CoTi3 [Immm, #71], +4.5% shear strain between [100] and [001] by r2SCAN-L → electronic DOS in a window of about ±0.2 eV centered on the Fermi energy 1.192 states/eV per atom, average vF 2.368 10⁵ m/s, strain-induced change in total energy 6.593 meV/atom, shearing stress (τ) 3.108 GPa
Al3AsGaN3 [Cm, #8], at 6 GPa by MVS → electronic DOS in a window of about ±0.2 eV centered on the Fermi energy 0.043 states/eV per atom